r²SCAN gives the (30-1) surface of Hf2S3 [Cc] (ending in 0.5 S (out of Hf2S3) over Hf2S3) a work function of 4.62 eV.
HSE gives the (10-11) surface of CaIn2P2 [P63/mmc] (ending in half a plane of CaIn2 over In, from the bulk band edges) an electron affinity of 1.88 eV.
r²SCAN with HSE06 band edges gives Ca replacing Ti (Ca_Ti) in anatase (titanium dioxide) (defect formation energy minimized over growth conditions) (remark: further charges may be stable) a formation energy with Fermi level at valence band top (charge +2) of 2.97 eV and a formation energy with Fermi level at valence band top (charge -2) of 6.85 eV.
r²SCAN gives hexagonal DyRhBi [P-62m] a volume of 22.1 Å³ per atom.
r²SCAN predicts that a trigonal GaGeO3(10-10) slab [P-31m] (GaO2 termination above Ge2O2, from the bulk band edges) has an electron affinity of 3.95 eV.
r²SCAN with HSE06 band edges predicts that Cl replacing O (Cl_O) in monoclinic aluminum niobate (Wyckoff position 4i (0.37, 0, 0.81), at the chemical potential limit that most favours the defect) (remark: further charges may be stable) has a formation energy with Fermi level at valence band top (charge +1) of -1.98 eV and a formation energy with Fermi level at valence band top (charge 0) of 1.61 eV.
HSE gives C replacing O (C_O) in tetragonal Hf2ON2 [I4/mmm] a transition level above valence band (+2/0) of 0.21 eV, a transition level below conduction band (+2/0) of 2.81 eV, a transition level above valence band (0/-1) of 2.31 eV and a transition level below conduction band (0/-1) of 0.72 eV.
r²SCAN predicts that a hexagonal Mn5Ge3(0001) slab [P6_3/mcm] (a half layer of Mn termination above Mn3Ge3) has a moment within spheres of topmost atoms (Mn) of 4.06 μB.
r²SCAN gives a cubic ScNi2Ga(111) slab [Fm-3m] (a half layer of Sc termination above Ni) an outer atoms move out from slab middle (Sc) of -0.03 Å.
r²SCAN+U gives a 2H-barium manganite(11-20) slab [P6_3/mmc] (O termination above BaMnO) a filled surface states above valence top of 0.67 eV and a tensile surface stress averaged over directions of -0.5 N/m.
r²SCAN predicts that the (10-11) surface of MgCr3(SO4)6 [R3] (ending in S over 2 O and, on the other side, ending in O over Cr) has a mean surface energy of 0.80 J/m² and a mean tensile surface stress averaged over directions of 0.4 N/m.
r²SCAN+rVV10 with HSE06 band edges predicts that interstitial H in RhGeTe3 [R-3] has a unpaired electrons (charge +1) of 0.00, a unpaired electrons (charge 0) of 1 and a unpaired electrons (charge -1) of 0.00.
r²SCAN with HSE06 band edges gives Cd replacing Hf (Cd_Hf) in polar orthorhombic hafnia [Pca2_1] (remark: further charges may be stable) a transition level above valence band (-1/-2) of 1.17 eV and a transition level below conduction band (-1/-2) of 4.91 eV.
r²SCAN predicts that an orthorhombic NiPdSi2(001) slab [Pmc2_1] (a half layer of Si termination above Si and NiPd) has a work function of 4.70 eV.
r²SCAN with HSE06 band edges gives interstitial H in ZnSb2O4 [P42/mbc] (in the growth that favours it most) a formation energy with Fermi level in mid gap of 0.75 eV.
r²SCAN with HSE06 band edges gives Al replacing Mg (Al_Mg) in trirutile-type magnesium tantalate (remark: further charges may be stable) an emission width at 300 K (hole capture at charge 0) of 0.70 eV.
r²SCAN with HSE06 band edges predicts that antisite N on the Sb sublattice (N_Sb) in wurtzite-derived Mg2SbN3 [Cmc2_1] (in equilibrium with the competing phases the host would decompose into) has a formation energy with Fermi level at valence band top (charge +1) of 3.52 eV, a formation energy with Fermi level at valence band top (charge 0) of 4.58 eV, a formation energy with Fermi level at valence band top (charge -1) of 7.54 eV and a formation energy with Fermi level at valence band top (charge -2) of 9.94 eV.
r²SCAN gives the (111) surface of TmRh3B [Pm-3m] (ending in B over TmRh3) a work function of 4.81 eV.
r²SCAN+rVV10 with HSE06 band edges predicts that antisite Te on the Ge sublattice (Te_Ge) in rhombohedral GST124 [R3m] (defect formation energy minimized over growth conditions) (remark: further charges may be stable) has a formation energy with Fermi level at valence band top (charge +2) of 1.02 eV, a formation energy with Fermi level at valence band top (charge +1) of 1.07 eV and a formation energy with Fermi level at valence band top (charge 0) of 0.97 eV.
r²SCAN with HSE06 band edges predicts that an O vacancy (V_O) in monoclinic tin(IV) selenite [P2_1/c] (4e site at (0.28, 0.16, 0.2), most favorable growth conditions for the defect) has a formation energy with Fermi level at valence band top (charge +2) of -2.15 eV, a formation energy with Fermi level at valence band top (charge +1) of -0.40 eV, a formation energy with Fermi level at valence band top (charge 0) of 1.69 eV, a formation energy with Fermi level at valence band top (charge -1) of 5.52 eV and a formation energy with Fermi level at valence band top (charge -2) of 9.49 eV.
r²SCAN with HSE06 band edges predicts that O vacancy in Ca3Zn3Te2O12 [Ia-3d] (remark: further charges may be stable) has a transition level above valence band (+2/+1) of 2.03 eV, a transition level below conduction band (+2/+1) of 2.20 eV, a transition level above valence band (+1/0) of 2.25 eV and a transition level below conduction band (+1/0) of 1.98 eV.
r²SCAN with HSE06 band edges gives As replacing Si (As_Si) in K2NiF4-type dicalcium silicate an emission width at 300 K (hole capture at charge -1) of 0.81 eV.
DD-RSH-CAM predicts that F replacing S (F_S) in monoclinic germanium monosulfide [P2_1/m] (remark: The perfect crystal gains by a distortion that a defect or a carrier set off in another calculation, so it is probably unstable at 0 K, and these numbers are for the undistorted form) has a transition level above valence band (+1/0) of 0.39 eV and a transition level below conduction band (+1/0) of 0.00 eV.
r²SCAN with HSE06 band edges predicts that Mg on Ga's site in Ga7AlO12 [P-1] (site 2i at 0.28 0.04 0.04, in the growth that favours it most) (remark: further charges may be stable) has a formation energy with Fermi level at valence band top (charge +1) of 2.80 eV, a formation energy with Fermi level at valence band top (charge 0) of 1.81 eV and a formation energy with Fermi level at valence band top (charge -1) of 3.11 eV.